With PBEsol on r2SCAN geometries, we obtain for a manganese atom occupying a titanium lattice site in cubic TiN (Fm-3m, cubic) (remark: not checked against measurements) an E_sol(Mn), μ_Mn = E_bulk(Mn), μ_Ti = E_bulk(Ti) of 3.65 eV. Calculations on the reaction HCl* → Cl* + H* on Si-terminated C54-TiSi2(111) precovered with 7.3 Cl per nm² (periodic surface cell of 1.36 square nanometres) with optB88-vdW//rev-vdW-DF2 (remark: not checked against measurements; the surface itself rearranges; the layer rearranges into a lower form than its reference; an adsorbed state may be short-lived; the layer has a lower arrangement that the search missed; may include a further rebuilding of the surface) yield a ΔE_rxn (species adsorbed separately) of -1.09 eV. With vdW-DF2, we obtain for SiMeCl3 adsorbed on bare NiAl(110) (coverage 1.08 per nm², reacted: split into SiCH3Cl2 (on Ni) and Cl (on Al and Ni), 1 Si-Cl bond opened) (remark: the same calculation in r2SCAN+rVV10 missed its lab check; other products may be lower) an adsorption energy with surface reaction, referenced to the gas-phase molecule (exothermic negative) of -0.66 eV. Calculations on an F atom (in C5HF6O2; bonded to C; one of 6 alike) of reacted hexafluoroacetylacetone (enol) (split into C5HF6O2 (on Al) and H (on O)) on bare α-Al2O3(0001) (coverage 0.73 per nm²) with r2SCAN on r2SCAN+rVV10 geometries (remark: other products may be lower) yield a F Bader charge (ground state) of -0.66 e, a Bader charge of F with the core hole (hole charge included) of 0.07 e, an adsorbate Bader electron gain in the core-hole state (overstates charge transfer) of 0.07 and a range of initial-state F 1s core-level shifts among like atoms (max − min) of 0.17 eV. Calculations on the gas-phase oxidative addition Ir(MeCp) + HI → IrH(MeCp)I with ωB97M-V//ωB97X-D3(BJ) (remark: this method missed its lab check on activation energies; strong spin-orbit coupling is left out) yield an activation enthalpy at 298 K relative to the separated reactants on the triplet surface of -100.2 kJ mol⁻¹. With vdW-DF2, we obtain for trifluoroacetylacetone (enol) adsorbed on bare Mo(110) (adsorbed without dissociation, 0.89/nm²) a shortest O_ads–Mo_surf bond distance of 2.16 Å. Calculations on fcc Ir Σ3(111)[1-10] symmetrical tilt grain boundary with F solute (solute coverage of one atom per 0.77 nm²) with r2SCAN (remark: this method missed its lab check) yield a segregation energy at the preferred site with respect to the substitutional position in bulk Ir (negative = exothermic) of -0.30 eV. Calculations on the gas-phase reaction Rh(MeCp)(CO)2 → Rh(MeCp)(CO) + CO with PBE0-D3(BJ) yield a Rh-C bond distance to the departing ligand in the reactant complex of 1.849 Å, an overall Wiberg-Mayer bond order between the leaving ligand and the rest of the complex of 1.02, a relaxed stretching force constant of the bond being broken of 332 N/m, a q_Bader(leaving ligand) in the reactant of -0.15 e and an electronic dissociation energy to unrelaxed fragments of 254 kJ mol⁻¹. Calculations on orthorhombic Lu3Ni2Ge3 (Cmcm, orthorhombic) (r2SCAN-optimized geometry with lattice parameters a < b < c) with r2SCAN + SOC yield a ρ₀λ product along a (constant mean free path approximation) of 21.1 ×10⁻¹⁶ Ω m², a ρ₀λ product along b (constant mean free path approximation) of 30.2 ×10⁻¹⁶ Ω m², a product of bulk resistivity and electron mean free path for current along c, with constant mean free path of 46.1 ×10⁻¹⁶ Ω m² and a ρ×λ figure of merit (constant mean free path, from the isotropic average of the conductivity tensor) of 29.4 ×10⁻¹⁶ Ω m². With detailed balance with unit sticking on rev-vdW-DF2, we obtain for AlH3(N(CH3)3) adsorbed on Al-terminated γ-TiAl(110) (remark: this method missed its lab check on binding energies) a log10 k_des(200 °C) in s⁻¹ of -1.9, a log10 k_des(300 °C) in s⁻¹ of 1.5 and a log10 k_des(400 °C) in s⁻¹ of 3.9. Calculations on the aluminum self-interstitial in cubic Mo3Al (Pm-3n, cubic) with r2SCAN + transition-state theory with r2SCAN vibrations (remark: this method missed its lab check on diffusion in compounds) yield a log10 D_d (D_d in cm²/s, diffusivity of the defect itself, T = 300 °C) of -6.0. Calculations on a surface O atom (bonded to H and 2 Zr; 0.1 Å above the adsorbate-free surface's top heavy atom) beside reacted hexafluoroacetylacetone (enol) (split into C5HF6O2 (on Zr) and H (on O)) on bare (-111) surface of monoclinic ZrO2 (coverage = 0.75/nm2) with r2SCAN on r2SCAN+rVV10 geometries (remark: other products may be lower) yield an O Bader charge (ground state) of -1.31 e and a Bader charge of O with the core hole (hole charge included) of -0.82 e. Calculations on Al(CH3CH(CH2)CH3)2(acac) adsorbed on Al/Rh-terminated RhAl(110) (acac: acetylacetonate) with rev-vdW-DF2 yield a smallest bond length between H of the adsorbate and Rh of the surface of 1.91 Å, a smallest bond length between C of the adsorbate and Rh of the surface of 2.18 Å, a smallest bond length between O of the adsorbate and Al of the surface of 1.89 Å, a smallest bond length between C of the adsorbate and Al of the surface of 2.54 Å, a d_max(Al-C) within the adsorbate of 1.98 Å and a length of the longest C-C bond within the adsorbed species of 1.54 Å. Calculations on a free-standing HfO2 slab (parent phase: polar orthorhombic Pca21, orientation: (101), cation layers: 6) (P ∥ c, F⁻(ads) on the P+ face and substitutional F_O on the P− face, 1 of each per 36 Å² cell) with r2SCAN+rVV10 (remark: not checked against measurements) yield a mean bond length of F bound to 1 cation (at the polarization's negative face) of 1.91 Å, a mean Bader charge of F bound to 1 cation (at the polarization's negative face) of -0.70 e, a mean M–(μ_3-O) bond distance on the face with negative bound charge of 2.11 Å and a mean Bader charge on O atoms coordinated to 3 cations on the negatively poled surface of -1.31 e. With CCSD(T)//ωB97X-D3(BJ), we obtain for the gas-phase dissociative ionization e⁻ + CH3Br → CH2Br⁺ + H + 2 e⁻ a 0 K thermochemical threshold energy of 12.82 eV. With rev-vdW-DF2, we obtain for the band of the symmetric Sn-H stretch of SnH3 bonded to Si (one mode per cell) at the reacting site after the step SnH4(g) → SnH3* + H* (at an adatom and the nearest rest atom (bare Si and bare Si)) on clean Si(111)-2×2 with adatoms (slab model with a cell area of 1.5 nm²) (remark: not checked against measurements; the product may have lower forms) a per-cell infrared absorption intensity for light polarized normal to the surface of 42 km/mol. Calculations on the reaction Co(CH2CHCH2)(CO)3(g) + Si2H6(g) → CoSi2(s) + CH3CHCH2(g) + 3 CO(g) + 5/2 H2(g) with RPBE//rev-vdW-DF2 (remark: this method missed its lab check, putting depositions too far uphill) yield a reaction energy without zero-point or thermal corrections of 0.20 eV, a reaction free energy at 200 °C with each gas at 1 bar of -2.68 eV, a reaction free energy at 300 °C with each gas at 1 bar of -3.24 eV and a reaction free energy at 400 °C with each gas at 1 bar of -3.79 eV. Calculations on O on C's site next to O on C's site in 3C-SiC (F-43m) (in its lowest form at each charge) with HSE06 (remark: not checked against measurements) yield a lowest eigenvalue of the elastic dipole tensor in charge state +2, with the Fermi level at the VBM (positive for lattice expansion) of -16.9 eV, an intermediate principal double-force moment of the defect (elastic dipole, positive = expansive), charge +2, Fermi level at the top of the valence band of -5.5 eV and a maximum principal elastic dipole, charge +2, E_F − E_VBM = 0 (positive for expansion) of 27.2 eV. Calculations on the a fault with a vector of about [0.34 -0.32 0.29], which began as the antiphase boundary on (1 2 1) with displacement vector 1/2[1 -1 1] in CsCl-type IrAl with PBEsol + Landauer transport (remark: the same calculation in r2SCAN missed its lab check on pure metals' clean boundaries; it slid to another displacement vector as it relaxed) yield an area-specific resistance of 4.97 fΩ m², a mean electron reflectance of 62.0 % and an areal Landauer conductance of 0.1247 ×10¹⁵ S/m². With LAK on r2SCAN geometries, we obtain for an O atom (neighbours In at 2.07 Å (which has 4 O), In at 2.13 Å (4 O), In at 2.40 Å (6 O); 2.1 Å from the defect) at an O vacancy (charge +1; the missing O was bonded to 4 In; nearest metals In at 1.9 Å, In at 2.1 Å, In at 2.3 Å, In at 2.8 Å and Zn at 3.8 Å) in amorphous oxide with a metal composition of In:Ga:Zn = 3:1:1 (remark: not checked against measurements; a learned potential made the glass; the structure isn't a minimum in HSE06; this form is never the stable one in HSE06) an A_iso(¹⁷O) of -54.0 MHz, a principal ¹⁷O HFCC (smallest in magnitude) of -40.5 MHz, a principal ¹⁷O HFCC (middle in magnitude) of -41.6 MHz and a largest-magnitude ¹⁷O A-tensor principal component of -79.8 MHz. With scalar-relativistic LDA, we obtain for the F–Mo pair (neutral atoms, isolated) (lowest-energy state found, zero impact parameter, as a function of c.m. collision energy) (remark: not checked against measurements) a distance of closest approach at 1 eV of 1.389 Å, a distance of closest approach at 3 eV of 1.340 Å, a distance of closest approach at 10 eV of 1.227 Å, a distance of closest approach at 30 eV of 1.064 Å, a distance of closest approach at 100 eV of 0.845 Å and a distance of closest approach at 300 eV of 0.656 Å. With r2SCAN, we obtain for Ga2O3 (C2/m) (β-gallia-type structure, axes b < c < a, β = 104°, in shear on (100) along [011], other stresses relaxed) a minimum eigenvalue of the acoustic tensor at 21% shear strain of 14.1 GPa. Calculations on polar orthorhombic (Pca21) HfO2 with Zr on 25% of the cation sites (stress-free, one quasi-random Hf24Zr8O64 cell, single domain, axis 1 the long one and 3 along the polarization as counted from fluorite) with PBEsol (remark: not checked against measurements) yield an elastic modulus C44 of 89 GPa, an elastic modulus C55 of 91 GPa and an elastic modulus C66 of 131 GPa. With RPBE on r2SCAN+rVV10 geometries, we obtain for isolated Cr atom on defective free-standing ML InSe (one V_Se, upper face) (remark: the same calculation in r2SCAN+rVV10 missed its lab check) a −ΔE_ads at the most stable site, relative to the free atom of 2.31 eV, a saddle-point energy for permeation relative to the free atom of -0.74 eV, a most favorable site energy, adatom on the perfect sheet as reference of -1.21 eV and an energy difference between the penetration transition state and an adatom on the pristine sheet, positive if the transition state is higher of 0.35 eV. With DD-PBE0, we obtain for hydrogen interstitial defect in a-In-Zn-O, In/Zn = 5/1 (mean of the values at the individual sites) (remark: a learned potential made the glass; not checked against measurements; some of its traps are shallow in r2SCAN, and may ionise in a larger cell) an energy of a hydroxyl group with two neighbouring trapped electrons, referenced to the hydride (net charge -1) of -0.53 eV. With r2SCAN with HSE06 band edges, we obtain for a molybdenum atom occupying a hafnium lattice site in tetragonal HfSiO4 (I41/amd, tetragonal) (remark: a further charge may be stable; the carriers may be the host's own; a charge may not be stable) a minimum stable charge q_min of -4 e. Calculations on the gas-phase ion-pair formation e⁻ + RuCpMe(CO) → RuCp(CO)⁺ + CH3⁻ + e⁻ with r2SCAN-D4//ωB97X-D3(BJ) (remark: not checked against measurements) yield a 0 K thermochemical threshold energy of 9.11 eV. With r2SCAN, we obtain for an O atom (bonded to 2 Ga and 1 Zn at 1.86 to 2.05 Å) in amorphous InGaZnO4 (no defects, quench #1) (remark: such values missed their lab check; a learned potential made the glass) a ¹⁷O quadrupolar coupling constant C_Q of 5.28 MHz and an asymmetry η_Q of the quadrupole coupling tensor of 0.39. Calculations on O_i near the a-Al2O3/a-InGa3Zn2O8 interface (site in a-Al2O3 at 2.9 Å from interface no. 2, bound to 2 O in the +2 state and to 3 Al in the -2 state) with HSE06 (remark: one site in one model; a metastable level; the glass itself may hold the carrier; this method missed its lab check) yield a Fermi level above the amorphous InGa3Zn2O8 VBM at which charge states 0 and -1 have equal formation energy of 2.37 eV, a depth of the (0/-1) defect level below the conduction band edge of amorphous InGa3Zn2O8 of 0.49 eV, a Fermi level above the amorphous Al2O3 VBM at which charge states 0 and -1 have equal formation energy of 2.05 eV, a depth of the (0/-1) defect level below the conduction band edge of amorphous Al2O3 of 3.39 eV, a Fermi level above the amorphous InGa3Zn2O8 VBM at which charge states -1 and -2 have equal formation energy of 2.19 eV and a depth of the (-1/-2) defect level below the conduction band edge of amorphous InGa3Zn2O8 of 0.67 eV. With binary-encounter-Bethe (BEB) theory on Hartree-Fock orbitals with an ωB97M-V threshold, we obtain for gaseous SnCl2Br2 (name: dibromodichlorotin) (remark: not checked against measurements) a total electron impact ionisation cross-section at 12 eV of 0.108 Å², a total electron impact ionisation cross-section at 15 eV of 2.02 Å², a total electron impact ionisation cross-section at 20 eV of 6.39 Å², a total electron impact ionisation cross-section at 30 eV of 11.8 Å², a total electron impact ionisation cross-section at 50 eV of 15.8 Å² and a total electron impact ionisation cross-section at 70 eV of 16.3 Å². With rev-vdW-DF2, we obtain for Co(cyclo[CCHCHCHCH]) adsorbed on Al/Co-terminated CoAl(110) a net Bader charge of the adsorbate of -0.68 e, a work-function difference between the surface with and without the adsorbate, one adsorbate per 0.91 nm² of -0.75 eV and a highest harmonic vibrational frequency of the adsorbate of 3141 1/cm. With r2SCAN-D4//ωB97X-D3(BJ), we obtain for the gas-phase protolysis Ni(CH2CHCH2)Cp + HI → NiCpI + CH3CHCH2 (remark: the same calculation in ωB97M-V missed its lab check on activation energies) an activation enthalpy at 298 K relative to the separated reactants on the triplet surface of 85.7 kJ mol⁻¹.